Calculated properties

- Ru(0001) (clean surface), reaction Ru(EtCp)2 → C14H17Ru* + H* (by C-H scission; Ru(EtCp)2 = bis(ethylcyclopentadienyl)ruthenium) at a full inhibitor layer of 1,3-dimethylimidazol-2-ylidene (bound by IMe → C5H7N2* + ½ H2; 3.8 per nm²), A = 1.57 nm² per cell: r2SCAN+rVV10 Bader charge on the reacting Ru atom in the transition state 0.09 e, Bader charge on the reacting C atom in the transition state -0.15 e, Bader charge on the reacting H atom in the transition state -0.06 e